Calculated properties

| Formula | Symmetry | System | Method | Remark | Result |
|---|---|---|---|---|---|
| glassy Hf₂Si₂O₅N₂ | - | reaction Hf-O + H2O → Hf-OH + H-O of one molecule with one Hf-O bond, one bond picked for low TS energy, r = 2.02 Å, attacked Hf coordination: 3 O + 2 N, leaving O coordination: 3 Hf (122°, 133° to the bond) | r2SCAN+rVV10 | a learned potential made the glass; other bonds change too | zero-point contribution to the precursor-state energy (referenced to the gas-phase molecule and pristine glass) 0.11 eV |
| dissociative (e,2e) reaction of gas-phase WO₂(NH₂)₂ leading to neutral WO(NH₂)₂ and the O⁺ ion | - | - | ωB97M-V//ωB97X-D3(BJ) | not checked against measurements | thermochemical threshold at 0 K 20.82 eV |
| hydroxylated monoclinic ZrO2(-111), with 4.5 bridging OH per nm² | - | tetrakis(dimethylamido)hafnium adsorbed on a full inhibitor layer of butanal (bound by butanal + H* → C4H9O*; 3.0 per nm²), 1.33 nm² cell | transition-state theory on ωB97M-V//r2SCAN+rVV10 | not checked against measurements; with estimated vibrations | molecular desorption activation energy from the local Arrhenius slope at 250 °C 0.80 eV; log10(k_des/s⁻¹) for molecular desorption at 150 °C 9.5; log10(k_des/s⁻¹) for molecular desorption at 250 °C 11.3; log10(k_des/s⁻¹) for molecular desorption at 350 °C 12.6 |
| CH₂NH* → CH₂* + NH* on Al-terminated Al₃Ta(110) | - | - | RPBE//rev-vdW-DF2 | - | reaction barrier measured from the adsorbed reactant 0.88 eV; transition-state energy relative to the gas-phase reactant 0.07 eV |
| amorphous SiO₂ surface with an OH density of 4.1 nm⁻² | - | reaction O-H* + Si2H6 → O-SiH2(SiH3)* + H2, in-plane cell area 1.45 nm², pressure of the gas 10 Pa | transition-state theory on ωB97M-V//r2SCAN+rVV10 | r2SCAN+rVV10 missed its lab check on sticking probabilities; one patch of a glass that a learned potential made; the slab has a lower form | lg(r_net / s⁻¹) per site, competing pathways excluded, T = 150 °C -14.6; lg(r_net / s⁻¹) per site, competing pathways excluded, T = 250 °C -11.9; lg(r_net / s⁻¹) per site, competing pathways excluded, T = 350 °C -10.0; lg(r_net / s⁻¹) per site, competing pathways excluded, T = 450 °C -8.7 |
| Mo(110) surface with a 1/2 ML (2×1) oxygen overlayer in threefold sites | - | C atom (in C2H8NSi; bonded to 3 H and N; one of 2 alike) of reacted SiH3(NMe2) (split into C2H8NSi (on Mo and O) and H (on Mo)), surface coverage 0.89 nm⁻² | r2SCAN ΔSCF on r2SCAN+rVV10 geometries | its lab check passed, but had no case like this; other products may be lower | BE(C 1s) relative to the Fermi edge with single-line experimental calibration 285.79 eV |
| β-Si3N4 | P63/m | C on Si's site next to Mg on Si's site, charge -2, C1 symmetry, local vibrational mode: the 2nd highest of 3 found about its light atoms | r²SCAN | further local modes may be missing | ¹²C→¹³C isotope shift of the harmonic frequency for the defect's C atom -6.9 cm⁻¹ |
| aqueous cleavage of the Si-O bond of Si(OH)3-OC2H5 (a cluster model of deposited SiO2) by acid hydrolysis with H3O⁺ | - | plus 3 explicit H2O, etchant conc. 1 M, proceeding associatively | LC-ωPBE-D3(BJ)/SMD//B3LYP-D4 | this method missed its lab check; the change with temperature is unreliable; probably too high, as the hydronium must stay beside the bond | base-10 logarithm of the per-bond Eyring rate in s⁻¹ at 80 °C and an etchant concentration of 1 mol L⁻¹ 0.7; base-10 logarithm of the per-bond Eyring rate in s⁻¹ at 160 °C and an etchant concentration of 1 mol L⁻¹ 1.0 |
| orthorhombic NiSi | Pnma | Ga substitutional on Ni | RPBE on r2SCAN geometries | not checked against measurements | solution energy of Ga relative to bulk Ga and bulk Ni 2.62 eV |
| amorphous 1:4:1 indium-gallium-zinc oxide | - | Zn atom (bonded to 5 O; to 4 O without the defect; 3.78 Å from the defect) at interstitial H (charge -1; as a hydroxyl; nearest metals Ga at 2.4 Å, Zn at 2.5 Å, Zn at 2.5 Å, Ga at 2.8 Å and In at 3.0 Å) | LAK on r2SCAN geometries | such values missed their lab check; a learned potential made the glass; it may ionize in a larger cell; metals trap two of the electrons, and in HSE06 such forms are almost never as stable as charge +1 | C_Q (e²qQ/h) of ⁶⁷Zn -18.0 MHz |
| NO adsorbed on Ru(0001), with a quarter layer of O in hcp hollows (2×2) | - | coverage 0.99 per nm², intact | vdW-DF2 | not checked against measurements | adsorption energy, defined as E(adsorbate/surface) − E(surface) − E(free adsorbate) -2.23 eV |
| CH₃CH₂OH* on Ni(111) | - | - | rev-vdW-DF2 | - | ΔE_ZPE,ads 0.02 eV; sum of net atomic Bader charges over the adsorbate 0.02 e; work function shift on adsorption at 1 adsorbate per 0.85 nm² -1.00 eV; largest harmonic frequency of the adsorbed species 3528 cm⁻¹ |